First-principles data

- Zn$_{3}$PrP$_{3}$ (space group P6$_{3}$/mmc, No. 194): self-consistent phonons (a learned potential corrected by r2SCAN, on DFT's structure as the potential relaxed it when warm) SCPH phonon free energy at 600 K using a machine-learned potential corrected to r2SCAN -147.8 meV per atom, SCPH atomic volume at 600 K using an r2SCAN-corrected potential 20.58 A^3/atom, anharmonicity score σ^A at 600 K from SCPH using an r2SCAN-corrected MLIP 0.35